Simulation summary

α-Al2O3 (R-3c), interstitial Ru (Ru_i), charge -1, spin 1/2, about C1 symmetry, nucleus: O with 3 Al at 1.83 to 1.93 Å and 1 Ru at 2.25 Å, 2.25 Å from the atom with the most spin | PBEsol on HSE06 geometries (remark: this charge is never the stable one) | a_iso(¹⁷O): -58.2 MHz | ¹⁷O anisotropic hfi parameter (A∥ − a)/2: -14.6 MHz | eQV_zz/h at the ¹⁷O nucleus: 1.89 MHz | N↑ − N↓ in the atom's Voronoi cell: 0.088 electrons
one bromine atom introduced into the amorphous Ta2N structure, mean over cells, most stable site half filled in equilibrium with ideal Br2 gas | r2SCAN (remark: not checked against measurements; a cell of the glass isn't fully settled; a most stable site has a host atom moved to another place, and a lower one may have been missed; a site's energy may be too low, if the glass itself settled; a learned potential made the glass) | log10 of the gas pressure in bar at 25 °C: 15.2 | log10 of the gas pressure in bar at 100 °C: 14.0 | log10 of the gas pressure in bar at 400 °C: 11.9
amorphous In-Ga-Zn oxide (In:Ga:Zn = 3:1:1), Ga atom (bonded to 4 O; to 5 O without the defect; 2.44 Å from the defect) at interstitial H (charge -1; as H on metal; nearest metals In at 1.7 Å, Ga at 2.4 Å, Ga at 2.9 Å, In at 2.9 Å and In at 3.2 Å) | r2SCAN (remark: such values missed their lab check; a learned potential made the glass; usually not the lowest form at this charge) | ⁷¹Ga QCC (C_Q): 29.1 MHz | quadrupolar asymmetry parameter η_Q: 0.39
4H-SiC, defect pair of N replacing C and Mg replacing Si (N_C–Mg_Si), 4H polytype, charge +1, spin 1, on the hexagonal site of C and the quasi-cubic site of Si, about Cs symmetry, nucleus: N with 3 Si at 1.83 Å and 1 Mg at 2.04 Å, part of the defect, 3.48 Å from the atom with the most spin | DD-PBE0 on HSE06 geometries | isotropic ¹⁴N hfcc: -0.36 MHz | axial part b of the ¹⁴N hyperfine interaction (A∥ = a_iso + 2b): -0.14 MHz | ¹⁴N nuclear quadrupole coupling constant: -2.19 MHz | N↑ − N↓ in the atom's Voronoi cell: 0.006 electrons
the gas-phase ligand exchange HfF4 + BCl3 → HfClF3 + BCl2F | ωB97M-V//ωB97X-D3(BJ) (remark: not checked against measurements) | TS enthalpy at 298 K relative to separated reactants (singlet pathway, step 1 of 2): -15.3 kJ mol⁻¹
quartz-type GeO2, interstitial Cr (Cr_i) | r2SCAN (remark: this charge state isn't settled) | r_min(Cr–O), charge state q = -1: 1.87 angstrom
bare amorphous HfO2, etch step COF2(g) → COF (on 1 Hf and 1 O) + F (on 2 Hf), with the surface's O-Hf formed, and Hf-O and O-Hf parted (COF2 breaking its C-F bond), 1.19 nm² cell | r2SCAN+rVV10 (remark: not checked against measurements; no saddle was found; one patch of a glass that a learned potential made; the barrier from the intact adsorbed state is unknown) | reaction barrier with respect to the path's starting point: 0.00 eV
amorphous Si2N2O with 1.7 NH2, 3.4 OH and 3.4 NH per nm², surface O atom (bonded to H and Si, and to In of the adsorbate; donating an H bond to N; 1.0 Å below the adsorbate-free surface's top heavy atom) beside intact adsorbed InMe3, coverage 0.85 per nm² | PBEsol ΔSCF on r2SCAN+rVV10 geometries (remark: its lab check passed, but had no case like this; one small patch, and a learned potential made the glass; the surface is metastable, as it has a lower form) | O 1s binding energy (referenced to the vacuum level of the adsorbate-free surface, calibrated to one measured line): 537.17 eV | ΔBE(O 1s) vs. the substrate peak: 0.82 eV
(2×1)-reconstructed silicon (100) surface with one chlorine atom bonded to each dimer atom, one impact of a neutral 25 eV Xe atom, incident along the normal, aimed at a point 0.1 Å from the highest Si atom, on a line that passes 0.75 Å from Cl 1.9 Å above the top and 0.10 Å from Si at the top, slab at 0 K, depths below the host's highest atom, negative above it | r2SCAN molecular dynamics (remark: one trajectory, not a mean) | total kinetic energy of the slab atoms after 1.3 fs: 0.00 eV | total kinetic energy of the slab atoms after 11.6 fs: 0.00 eV | total kinetic energy of the slab atoms after 22.3 fs: 0.02 eV | total kinetic energy of the slab atoms after 33.4 fs: 0.53 eV | total kinetic energy of the slab atoms after 43.4 fs: 4.17 eV | total kinetic energy of the slab atoms after 46.2 fs: 5.98 eV
beta-Si3N4, Ir replacing Si (Ir_Si), charge +1, no free-carrier scattering, averaged over directions | HSE06 (partly with r2SCAN force constants) + T-matrix and Boltzmann transport (remark: the same calculation in r2SCAN missed its lab check on dopants that give free carriers; the defect's scattering is probably a little low; this method makes the pure crystal's conductivity far too high; a defect's relative effect may be much too large) | defect concentration n_d that lowers κ_L by 10% at 300 K: 1.3e+18 per cm³ | defect concentration n_d that lowers κ_L by 50% at 300 K: 2.3e+19 per cm³
a-InGaZnO4 cooled at a rate of 3 × 10¹² K/s, Ga atom (bonded to 4 O; 3.22 Å from the defect) at an O vacancy with one H 2.3 Å away (charge -1; as H on metal; the missing O was bonded to 2 In and 1 Ga; the metals nearest to the vacant site are Ga at 1.4 Å, In at 1.8 Å, In at 2.2 Å, Ga at 3.3 Å and Zn at 3.5 Å) | r2SCAN (remark: such values missed their lab check; a learned potential made the glass; metals trap two of the electrons, and in HSE06 such forms are almost never as stable as charge +1; the sign means little, as η is near 1) | ⁷¹Ga QCC (C_Q): 15.0 MHz | quadrupolar asymmetry parameter η_Q: 0.98
HfN (Fm-3m), free-standing 2.25 nm thick (100) film, 10 atomic layers | PBEsol on rescaled r2SCAN geometries (remark: not checked against measurements) | energy per atom relative to the bulk crystal at 0 K: 0.108 eV per atom | surface excess energy based on nominal area at 0 K: 1.72 J/m²
ScAl (Pm-3m), Ta on Sc's site | PBEsol on r2SCAN geometries (remark: not checked against measurements) | heat of solution of tantalum (references: bulk Ta and bulk Sc): 1.40 eV
CdSe (P63mc), Hg replacing Cd at the I_2 fault, (0001) plane,, charge 0 | r2SCAN (VASP) | relaxation volume Ω_rel in the bulk-like region distant from the fault: 1.4 Å^3
AlN, defect pair of interstitial N and Ga replacing Al (N_i–Ga_Al), charge +2, spin 1/2, about C1 symmetry, nucleus: Ga with 3 N at 1.86 to 1.87 Å, part of the defect, 2.44 Å from the atom with the most spin | HSE06 | ⁶⁹Ga quadrupolar coupling constant C_Q: 108 MHz | electric field gradient asymmetry parameter: 0.07 | N↑ − N↓ in the atom's Voronoi cell: -0.001 electrons | PAW-sphere p spin population of the atom: -0.001 electrons
H2O2 + Si(OH)3(OSiH3) reaction yielding H2O + Si(OH)2(OOH)(OSiH3) in water, undissociated molecules at 1 mol/L in pure water, no explicit solvent | ωB97M-V/C-PCM//B3LYP-D4 (remark: checked against only a few measurements) | ΔG of reaction (25 °C): 24.2 kJ mol⁻¹
orthorhombic antipolar ZrO2 (space group No. 61, Pbca) containing thulium on 18.8% of its cation sites and charge-balancing oxygen vacancies on 4.69% of its O sites, stress-free, one quasi-random Zr26Tm6O61 cell | HSE06 on r2SCAN+rVV10 geometries (remark: not checked against measurements; a more distorted form of the stress-free antipolar phase is lower; 4f levels left out) | calculated energy band gap (counting any defect levels): 5.20 eV
amorphous InZnO_x (In/Zn = 1/2), O atom (neighbours In at 2.05 Å (which has 4 O), In at 2.20 Å (6 O), In at 2.45 Å (6 O), In at 2.49 Å (6 O); 2.19 Å from the defect) at an O vacancy (charge +2; the missing O was bonded to 2 In and 2 Zn; nearest metals In at 2.2 Å, Zn at 2.2 Å, In at 2.3 Å, Zn at 2.8 Å and Zn at 3.4 Å), 1 eV broadening, energy scale calibrated to ZnO's measured peak | LAK with a full core hole on r2SCAN geometries (remark: not checked against measurements; a learned potential made the glass) | O K-edge XANES peak height (absolute cross section, peak 1 of 2): 1.05 Mb | X-ray absorption cross-section σ at the 2nd of 2 O K-edge peaks: 0.68 Mb
reaction SiH2Cl2* → SiH2Cl* + Cl* on Si-terminated CoSi2(111) precovered with 3.4 (EtCp) per nm², 1.49 nm² cell | optB88-vdW//rev-vdW-DF2 (remark: not checked against measurements; the layer rearranges into a lower form than its reference; the layer has a lower arrangement that the search missed) | reaction energy relative to isolated adsorbed species, without coadsorbate interactions: 0.40 eV
HfZrO4 (Pc), defect pair of La replacing Zr and Al replacing Hf (La_Zr–Al_Hf), polar orthorhombic phase, Hf and Zr in alternate (001) planes, charge -1, spin 1/2, about C1 symmetry, nucleus: Hf with 7 O at 2.02 to 2.35 Å, 3.65 Å from the atom with the most spin | HSE06 (remark: this charge is never the stable one) | N↑ − N↓ in the atom's Voronoi cell: -0.001 electrons | atomic d spin population ρ_d (PAW sphere): -0.002 electrons
Ti dopant on the Ga sublattice at the (21-30)-plane 180° domain wall in wurtzite GaN, an IDB* with a kink every 2½ cells, whose step moves those kinks, charge +1, one defect per 87 Å² of wall | r2SCAN on r2SCAN+rVV10 geometries (remark: not checked against measurements; uncorrected for its images' field, which can attract the wall) | energy barrier for the domain wall to step through the defect in the easier direction: 0.880 eV | E_b (wall step through the defect, harder direction): 0.882 eV | overall energy barrier for the domain wall to pass the defect, easier direction: 1.316 eV | overall energy barrier for the domain wall to pass the defect, harder direction: 1.316 eV
monoclinic ZrO2 (P21/c), defect pair of Y replacing Zr and Sc replacing Zr (Y_Zr–Sc_Zr), charge -1, spin 1/2, about C1 symmetry, nucleus: Sc with 7 O at 2.08 to 2.28 Å, part of the defect, 2.15 Å from the atom with the most spin | HSE06 (remark: not checked against measurements; this charge is never the stable one) | eQV_zz/h at the ⁴⁵Sc nucleus: 7.18 MHz | electric field gradient asymmetry parameter: 0.52
B2H6 on an initially clean (10-10) surface of GaN, coverage 1.01 per nm², reacted: 1 of its B on 1 N, 1 of its H on 1 Ga, rearranged, and in the adsorbate 1 B-H bond opened | r2SCAN+rVV10 (remark: not checked against measurements; other products may be lower) | reaction energy for chemisorption from the gas, with reaction at the surface (negative = exothermic): -2.11 eV
ferroelectric LiTaO3 (R3c), Fe on Ta's site | r2SCAN with HSE06 band edges (remark: this method missed its lab check on levels) | no-phonon line energy for electron trapping by the defect in charge state 0: 3.29 eV | reorganisation energy λ for electron capture by a centre of charge 0: 1.18 eV | ⟨ħω⟩ (e⁻ capture, initial q = 0): 80 meV | lower-bound estimate of the Huang–Rhys parameter S for electron trapping in charge state 0: 14.7 | classical NMP barrier (e⁻ capture, initial charge state 0): 0.94 eV | emission FWHM at 300 K for electron capture in charge state 0: 0.76 eV
InGaZnO4 (R3m) with P on 11.1% of the Ga sites (1.4×10²¹ cm⁻³), crystal with Ga and Zn in separate layers, periodic array of neutral dopants, at the undoped r2SCAN lattice, site symmetry m, no spin-orbit coupling | LAK on r2SCAN geometries (remark: the same calculation in HSE06 missed its lab check; another form is close in energy, and other methods may prefer it) | m*_opt ∥ c (undoped host, rigid bands, same n): 0.957 m₀ | conductivity effective mass perpendicular to c (pristine host, rigid-band model, same electron density): 0.535 m₀
monoclinic Ga2O3, defect pair of Ca replacing Ga and Be replacing Ga (Ca_Ga–Be_Ga), in its lowest form at each charge | DD-r2SCAN (remark: the pair may not be bound; not checked against measurements) | relaxation volume (charge state -2, electron reservoir at the VBM): 6.0 Å^3 | relaxation volume in charge state -2 with the Fermi level at the conduction band minimum: -8.4 Å^3 | dE_f/dε_∥ ((001) biaxial strain, tension positive, charge state -2, E_F = E_VBM): -151 meV/% | strain derivative of the defect formation energy under uniaxial tension along [100], charge state -2, Fermi level at the VBM: -42 meV/%
Ni at the Σ3 (110) twist grain boundary in bcc Mo, one solute atom per 0.84 nm² | r2SCAN (remark: this method missed its lab check) | solute binding energy at the most stable site relative to a substitutional site in bulk Mo, negative if bound: -0.40 eV
step ZrF4* + SiI3* → ZrF3* + SiFI3* on the Si-terminated (021) facet of ZrSi2 (axes c < a < b) | optB88-vdW//rev-vdW-DF2 (remark: this method puts whole depositions too far uphill) | reaction energy relative to isolated adsorbed species, without coadsorbate interactions: 0.85 eV
amorphous In-Zn oxide (In:Zn = 1:3), In atom (bonded to 4 O; 3.95 Å from the defect) at interstitial H (charge -1; as H on metal; nearest metals Zn at 1.6 Å, Zn at 1.9 Å, In at 2.2 Å, Zn at 3.0 Å and Zn at 3.1 Å) | r2SCAN (remark: such values missed their lab check, which had only other elements; a learned potential made the glass; usually not the lowest form at this charge; the sign means little, as η is near 1) | ¹¹⁵In NMR quadrupolar coupling parameter C_Q: 188 MHz | quadrupolar asymmetry parameter η_Q: 0.97
gas-phase abstraction Pt(CH3)2(cod) + O → Pt(CH2)(CH3)(cod) + OH, cod: 1,5-cyclooctadiene | ωB97X-D3(BJ) | length of the first reactant's carbon–hydrogen bond undergoing reaction: 1.10 angstrom | BO_Mayer(C–H) of the reacting bond in reactant 1: 0.96 | Hirshfeld charge of Pt in the first reactant: 0.36 e | C Hirshfeld charge (reaction site, first reactant): -0.27 e
transition state of the gas-phase oxidative addition Mo(EtCp)2 + CH3CH2I → Mo(C2H5)(EtCp)2I, singlet path | ωB97X-D3(BJ) | imaginary frequency magnitude: 370 cm^-1 | length of the additional Mo-H bond between the two reactants: 1.77 angstrom | Mo–H Mayer BO (additional inter-reactant bond): 0.34 | Hirshfeld fragment charge (first reactant): 0.20 e
magnesium at the Σ3 (111)[1-10] symmetric tilt grain boundary in fcc iridium, one solute atom per 0.77 nm² | r2SCAN (remark: this method missed its lab check) | solute binding energy at the most stable site relative to a substitutional site in bulk Ir, negative if bound: -0.19 eV